Relaxed structures from a DFT study of these cases:
- the reaction LaCl3(CO)* + CO(g) → LaCl3(CO)2* at a top La atom (originally bonded to 6 O) on bare hexagonal La2O3(0001)
- the reaction LaCl3(CO)2* + 3 H* (on O) → La vacancy holding 3 H + LaCl3(CO)2(g) at a top La atom (originally bonded to 6 O) on bare hexagonal La2O3(0001)
- the reaction La* + 3 HCl(g) + 2 CO(g) → La vacancy holding 3 H + LaCl3(CO)2(g) at a top La atom (originally bonded to 6 O) on bare hexagonal La2O3(0001)
- the etch reaction 1/2 La2O3(s) + 3 HCl(g) + 2 CO(g) → LaCl3(CO)2(g) + 1.5 H2O(g) of bulk La2O3 (P-3m1)
- a top La atom (originally bonded to 6 O) carrying 3 Cl and 1 CO (the surface has 3 H on its O atoms) on bare hexagonal La2O3(0001)
- a top La atom (originally bonded to 6 O) carrying 3 Cl and 2 CO (the surface has 3 H on its O atoms) on bare hexagonal La2O3(0001)

They can include metastable forms and reference structures, such as a clean host or a free molecule. Learned potentials proposed many of the starting structures, and made any amorphous part.

A slab (C2Cl3H3La36O56), relaxed in r2SCAN+rVV10 with the first 45 atoms held:
100
Lattice="11.7859 0 0 -5.893 10.2069 0 0 0 30" pbc="T T F"
O 1.963 1.134 6
O 5.891 1.134 6
O 9.82 1.134 6
O -0.001 4.536 6
O 3.927 4.536 6
O 7.856 4.536 6
O -1.966 7.938 6
O 1.963 7.938 6
O 5.891 7.938 6
La -0.001 2.267 6.603
La 3.928 2.267 6.603
La 7.856 2.267 6.603
La -1.965 5.67 6.603
La 1.963 5.67 6.603
La 5.892 5.67 6.603
La -3.93 9.072 6.603
La -0.001 9.072 6.603
La 3.928 9.072 6.603
O 3.926 0 8.106
O 7.855 0 8.106
O 11.784 0 8.106
O 1.962 3.402 8.106
O 5.891 3.402 8.106
O 9.819 3.402 8.106
O -0.002 6.805 8.106
O 3.926 6.805 8.106
O 7.855 6.805 8.106
La 1.96 1.131 9.585
La 5.888 1.131 9.585
La 9.817 1.131 9.585
La -0.005 4.533 9.585
La 3.924 4.533 9.585
La 7.853 4.533 9.585
La -1.969 7.936 9.585
La 1.96 7.936 9.585
La 5.888 7.936 9.585
O -0.004 2.265 10.241
O 3.924 2.265 10.241
O 7.853 2.265 10.241
O -1.968 5.668 10.241
O 1.96 5.668 10.241
O 5.889 5.668 10.241
O -3.933 9.07 10.241
O -0.004 9.07 10.241
O 3.924 9.07 10.241
O 1.921 1.103 12.002
O 5.894 1.118 12.023
O 0.038 4.536 11.978
O 3.919 4.508 11.99
O -1.936 7.986 11.987
O 1.931 7.953 12.028
O 9.802 1.135 12.103
O 5.92 7.941 12.109
O 7.829 4.511 12.218
La -1.927 5.687 12.641
La 3.872 2.243 12.692
La 7.835 2.234 12.723
La 0.005 2.284 12.687
La 2.006 5.689 12.693
La 5.799 5.676 12.728
La -3.906 9.078 12.698
La -0.011 9.09 12.676
La 3.898 9.002 12.766
O 3.944 6.673 13.915
O 7.876 0.08 13.959
O -0.096 6.615 14.053
O -1.682 3.593 14.23
O -3.54 6.962 14.226
O 0.102 0.124 14.265
O 1.972 3.353 14.309
O 3.851 0.116 14.356
O 5.325 3.052 14.361
H 1.643 9.631 14.619
H 0.308 7.285 14.659
O 7.845 2.402 15.513
La 8.112 4.69 15.518
O 6.043 5.62 15.461
O 0.414 8.822 15.467
La 5.866 7.943 15.629
La 9.848 1.174 15.712
La 3.915 4.661 15.652
La 1.883 1.077 15.771
La 5.839 1.195 15.755
La 0.035 4.478 15.766
La -2.015 8.039 15.8
O 3.816 9.049 15.811
O 1.898 5.803 16.208
O -4.066 9.033 16.306
O -1.866 5.76 16.449
O -0.023 2.228 16.461
O 3.876 2.478 16.806
La 2.099 7.979 16.876
H 3.885 2.194 17.729
Cl 8.005 0.559 17.973
Cl 4.537 6.651 17.979
Cl -1.408 9.907 17.989
C -0.296 6.877 18.591
O -0.887 6.501 19.473
C 2.304 8.193 19.857
O 2.578 8.423 20.922

A slab (C2Cl3H3La36O56), relaxed in r2SCAN+rVV10 with the first 45 atoms held:
100
Lattice="11.7859 0 0 -5.893 10.2069 0 0 0 30" pbc="T T F"
O 1.963 1.134 6
O 5.891 1.134 6
O 9.82 1.134 6
O -0.001 4.536 6
O 3.927 4.536 6
O 7.856 4.536 6
O -1.966 7.938 6
O 1.963 7.938 6
O 5.891 7.938 6
La -0.001 2.267 6.603
La 3.928 2.267 6.603
La 7.856 2.267 6.603
La -1.965 5.67 6.603
La 1.963 5.67 6.603
La 5.892 5.67 6.603
La -3.93 9.072 6.603
La -0.001 9.072 6.603
La 3.928 9.072 6.603
O 3.926 0 8.106
O 7.855 0 8.106
O 11.784 0 8.106
O 1.962 3.402 8.106
O 5.891 3.402 8.106
O 9.819 3.402 8.106
O -0.002 6.805 8.106
O 3.926 6.805 8.106
O 7.855 6.805 8.106
La 1.96 1.131 9.585
La 5.888 1.131 9.585
La 9.817 1.131 9.585
La -0.005 4.533 9.585
La 3.924 4.533 9.585
La 7.853 4.533 9.585
La -1.969 7.936 9.585
La 1.96 7.936 9.585
La 5.888 7.936 9.585
O -0.004 2.265 10.241
O 3.924 2.265 10.241
O 7.853 2.265 10.241
O -1.968 5.668 10.241
O 1.96 5.668 10.241
O 5.889 5.668 10.241
O -3.933 9.07 10.241
O -0.004 9.07 10.241
O 3.924 9.07 10.241
O 1.922 1.104 12
O 5.894 1.118 12.02
O 0.037 4.536 11.978
O 3.92 4.507 11.988
O -1.935 7.985 11.986
O 1.93 7.956 12.03
O 9.803 1.133 12.108
O 5.919 7.941 12.116
O 7.83 4.513 12.222
La -1.925 5.688 12.641
La 3.873 2.244 12.693
La 7.833 2.234 12.722
La 0.006 2.284 12.686
La 2.006 5.687 12.692
La 5.797 5.675 12.729
La -3.904 9.08 12.698
La -0.012 9.091 12.675
La 3.895 9 12.771
O 3.936 6.667 13.916
O 7.867 0.086 13.961
O -0.094 6.614 14.054
O -1.68 3.591 14.233
O -3.537 6.971 14.232
O 0.118 0.127 14.267
O 1.976 3.361 14.309
O 3.852 0.117 14.356
O 5.333 3.051 14.356
H 1.637 9.634 14.62
H 0.309 7.285 14.658
O 7.848 2.405 15.523
La 8.114 4.69 15.517
O 6.045 5.622 15.455
O 0.415 8.82 15.469
La 5.877 7.946 15.624
La 9.852 1.178 15.71
La 3.917 4.665 15.653
La 1.888 1.075 15.774
La 5.844 1.197 15.755
La 0.038 4.478 15.769
La -2.011 8.039 15.807
O 3.823 9.052 15.791
O 1.899 5.8 16.222
O -4.062 9.036 16.317
O -0.021 2.229 16.462
O -1.866 5.759 16.452
O 3.883 2.482 16.804
La 2.109 7.981 16.868
H 3.89 2.196 17.726
Cl 8.015 0.552 17.972
Cl 4.549 6.661 17.973
Cl -1.41 9.92 17.989
C -0.277 6.9 18.579
O -0.833 6.52 19.481
C 2.322 8.183 19.849
O 2.599 8.411 20.913

A slab (C2Cl3H3La36O56), relaxed in r2SCAN+rVV10 with the first 45 atoms held:
100
Lattice="11.7859 0 0 -5.893 10.2069 0 0 0 30" pbc="T T F"
O 1.963 1.134 6
O 5.891 1.134 6
O 9.82 1.134 6
O -0.001 4.536 6
O 3.927 4.536 6
O 7.856 4.536 6
O -1.966 7.938 6
O 1.963 7.938 6
O 5.891 7.938 6
La -0.001 2.267 6.603
La 3.928 2.267 6.603
La 7.856 2.267 6.603
La -1.965 5.67 6.603
La 1.963 5.67 6.603
La 5.892 5.67 6.603
La -3.93 9.072 6.603
La -0.001 9.072 6.603
La 3.928 9.072 6.603
O 3.926 0 8.106
O 7.855 0 8.106
O 11.784 0 8.106
O 1.962 3.402 8.106
O 5.891 3.402 8.106
O 9.819 3.402 8.106
O -0.002 6.805 8.106
O 3.926 6.805 8.106
O 7.855 6.805 8.106
La 1.96 1.131 9.585
La 5.888 1.131 9.585
La 9.817 1.131 9.585
La -0.005 4.533 9.585
La 3.924 4.533 9.585
La 7.853 4.533 9.585
La -1.969 7.936 9.585
La 1.96 7.936 9.585
La 5.888 7.936 9.585
O -0.004 2.265 10.241
O 3.924 2.265 10.241
O 7.853 2.265 10.241
O -1.968 5.668 10.241
O 1.96 5.668 10.241
O 5.889 5.668 10.241
O -3.933 9.07 10.241
O -0.004 9.07 10.241
O 3.924 9.07 10.241
O 1.919 1.095 12.017
O 5.9 1.113 12.033
O 0.043 4.534 11.972
O 3.91 4.562 12.013
O 1.95 7.929 12.037
O -1.939 7.986 11.985
O 9.807 1.162 12.057
O 5.907 7.89 12.093
O 7.819 4.528 12.172
La -1.943 5.693 12.638
La 7.821 2.249 12.74
La 0.002 2.275 12.692
La 3.885 2.254 12.688
La 1.953 5.657 12.667
La -3.917 9.056 12.719
La -0.007 9.083 12.694
La 3.943 9.084 12.691
La 5.846 5.629 12.753
O 7.981 0.056 13.952
O -0.133 6.661 14.019
O 3.938 6.809 14.017
O 11.779 0 14.239
O 5.495 3.205 14.183
O -1.672 3.614 14.176
O -3.582 6.924 14.208
O 3.869 0.096 14.293
O 1.977 3.33 14.254
H 0.369 7.242 14.635
H 1.677 9.644 14.618
H 3.268 6.891 14.725
O 0.424 8.899 15.443
O 7.868 2.397 15.45
La 8.078 4.683 15.507
O 5.996 5.656 15.538
La 9.835 1.124 15.748
La 5.823 1.222 15.718
La 0.035 4.479 15.692
La 1.968 1.132 15.755
La 3.961 4.472 15.771
La -1.964 7.995 15.804
La 5.875 7.976 15.798
O 1.98 5.945 15.884
O 3.809 9.019 16.065
O -1.85 5.703 16.349
O -0.014 2.241 16.377
O -3.966 9.067 16.361
O 3.928 2.279 16.501
La 1.966 8.014 17.062
Cl 7.835 0.689 17.958
Cl 4.389 6.494 18.054
Cl -0.708 8.391 18.371
C 1.031 5.71 18.72
O 0.54 4.72 18.95
C 2.214 8.482 19.978
O 2.228 8.761 21.067

A slab (C2Cl3H3La36O56), relaxed in r2SCAN+rVV10 with the first 45 atoms held:
100
Lattice="11.7859 0 0 -5.893 10.2069 0 0 0 30" pbc="T T F"
O 1.963 1.134 6
O 5.891 1.134 6
O 9.82 1.134 6
O -0.001 4.536 6
O 3.927 4.536 6
O 7.856 4.536 6
O -1.966 7.938 6
O 1.963 7.938 6
O 5.891 7.938 6
La -0.001 2.267 6.603
La 3.928 2.267 6.603
La 7.856 2.267 6.603
La -1.965 5.67 6.603
La 1.963 5.67 6.603
La 5.892 5.67 6.603
La -3.93 9.072 6.603
La -0.001 9.072 6.603
La 3.928 9.072 6.603
O 3.926 0 8.106
O 7.855 0 8.106
O 11.784 0 8.106
O 1.962 3.402 8.106
O 5.891 3.402 8.106
O 9.819 3.402 8.106
O -0.002 6.805 8.106
O 3.926 6.805 8.106
O 7.855 6.805 8.106
La 1.96 1.131 9.585
La 5.888 1.131 9.585
La 9.817 1.131 9.585
La -0.005 4.533 9.585
La 3.924 4.533 9.585
La 7.853 4.533 9.585
La -1.969 7.936 9.585
La 1.96 7.936 9.585
La 5.888 7.936 9.585
O -0.004 2.265 10.241
O 3.924 2.265 10.241
O 7.853 2.265 10.241
O -1.968 5.668 10.241
O 1.96 5.668 10.241
O 5.889 5.668 10.241
O -3.933 9.07 10.241
O -0.004 9.07 10.241
O 3.924 9.07 10.241
O 1.907 1.097 12.02
O 5.864 1.115 12.03
O 9.861 1.153 12.016
O 0.029 4.526 11.97
O 1.953 7.906 12.025
O -1.918 7.98 12.014
O 3.921 4.547 12.052
O 5.884 7.919 12.09
O 7.791 4.554 12.245
La -1.944 5.699 12.644
La 3.87 2.225 12.699
La 7.857 2.184 12.713
La -0.006 2.285 12.674
La 1.944 5.656 12.671
La 5.832 5.699 12.726
La -3.901 9.045 12.7
La 3.863 9.11 12.722
La 0.078 9.098 12.758
O 7.924 0.136 13.837
O -0.092 6.552 14.037
O 3.856 6.721 14.03
O -1.726 3.56 14.136
O 1.99 3.286 14.342
O -3.664 6.998 14.252
O -5.839 10.173 14.299
O 3.79 0.108 14.363
O 5.298 2.991 14.427
H 0.246 7.236 14.67
H 3.529 7.327 14.73
La 8.045 4.604 15.438
O 5.954 5.589 15.431
O 7.851 2.341 15.518
O 0.229 8.744 15.503
La 5.922 1.036 15.637
La 1.834 1.036 15.705
La 9.749 0.988 15.671
La -0.037 4.395 15.738
La 3.901 4.492 15.744
La 5.929 7.904 15.775
O 3.742 8.806 15.832
La -2.035 7.95 15.888
O 1.876 5.744 16.125
O -1.94 5.635 16.339
O -0.12 2.135 16.356
O -4.026 9.054 16.487
O 3.918 2.19 16.876
La 1.895 7.898 17
H 3.921 2.094 17.835
Cl 7.88 0.529 17.936
Cl 4.45 6.476 18.015
Cl -0.727 8.307 18.459
C 0.955 5.633 18.784
O 0.383 4.665 18.906
C 2.27 8.327 19.904
O 2.331 8.567 21.001
